Within PBEsol, NaBiS2 in I41/amd (+1% biaxial strain in the (001) plane) is found to have an electron effective mass m* of 0.15 m_0. FeCoPtNi in Pmmm, no. 47 (applied [001]–[010] shear of +1.8%) was studied in EAM (force field), where its strain energy Es equals 1.030 meV atom⁻¹ and its τ_shear equals 1.564 GPa. Within PBE, SnSi2O6 in C222, no. 21 is found to have a lowest zone-centre optic mode frequency (negative when imaginary) of -79.25 1/cm and an average high-frequency dielectric constant of 2.561. Fe3NiB2 in Fmm2 (+1.2% shear strain between [100] and [010]) was studied in PBEsol, where its mean nearest-neighbour (NN) spacing equals 2.114 angstrom, its distance from boron to the closest atom in its first coordination shell equals 2.082 angstrom and its longest B–neighbour distance in the first coordination sphere equals 2.147 angstrom.